TaVC2, thin (11-20)-oriented layer, about 9 Å thick ({110} on the underlying cubic axes), with W for the outermost V; WC; density of states within about 0.2 eV of the Fermi energy: 0.442 states/eV per atom
Cu3Se2 in P-421m; GGA-PBEsol; density of states within about 0.2 eV of the Fermi energy: 0.813 states/eV per atom
Al6Ni (11-20) surface in R-3m, 4.2 Å film; GGA-PBEsol; density of states within about 0.2 eV of the Fermi energy: 0.630 states/eV per atom
InAl3 (100) surface in I4/mmm, 6.3 Å film; GGA-PBE; density of states within about 0.2 eV of the Fermi energy: 0.463 states/eV per atom